Calculated properties

When Sr2ZrPbO6 (space group P4/mmm) is calculated with DFT (PBE), the formation energy from the elements is -2.4 eV/atom.

When CoNiCu2 (space group P4mm) is calculated with DFT (PBEsol), the atomic volume is 11 Å^3/atom.

When TaMoP2Cl2 (space group P-6m2) (at 4 GPa) is calculated with r2SCAN+rVV10, the computed band gap is 0.0 eV.

When CsBa2AsBr2 (space group P-6m2) is calculated with DFT (PBE) (remark: doubtful), the ⟨ε∞⟩ is 4.782.